Calculated properties

crystal  space group  system  method  result
Ir<sub>5</sub>Rh<sub>3</sub>  Cmmm  Ag incorporated on the Rh sublattice (Ag<sub>Rh</sub>) (next to 10 Ir and 2 Rh), 1 out of 12  SG4  DOS near E<sub>F</sub> (about ±0.4 eV) 1.124 states/eV per atom
BaNi<sub>2</sub>SnSb  P4/nmm  Mg incorporated on the Sn sublattice (Mg<sub>Sn</sub>), 10% Mg-doped  HSE12  DOS near E<sub>F</sub> (about ±0.4 eV) 0.430 states/eV per atom
V<sub>4</sub>CoOs<sub>3</sub>  Im-3m  -  r2SCAN  DOS near E<sub>F</sub> (about ±0.4 eV) 0.749 states/eV per atom; spin polarization near E<sub>F</sub> 49.36 %; largest on-site spin moment 1.669 Bohr magnetons
Y3Ru4Sb  C2/m  -  PBEsol  DOS near E<sub>F</sub> (about ±0.4 eV) 0.592 states/eV per atom